Calculated properties

- CdGaSiN3 (Cc), on the lattice of ZnGaSiN3: DD-r2SCANH absorption edge at α = 10 μm⁻¹ 5.426 eV, reflectivity R(λ = 589 nm) 12.98 %, refractive index at 589 nm 2.127, 589 nm extinction coefficient 0.000, refractive index at 193 nm 2.662, 193 nm extinction coefficient 0.354
- C6H6B2F2O4 (P-1): TASK calculated band gap 3.8 eV
- Mo5Ge3 (No. 140), under uniaxial strain of -1.5% in the [001] direction: PET-OMAD-S (machine-learned potential) volume per atom 15 Å³ per atom
- VAu3 (I4/mmm): PBEsol (remark: not the ground state) lowest ω_opt(Γ) (< 0 if imaginary) 92.91 cm⁻¹